Simulation summary

| formula | symmetry | theory | computed band-gap energy [eV] |
|---|---|---|---|
| NCl | F4̄3m | HSE06 | 0.0 |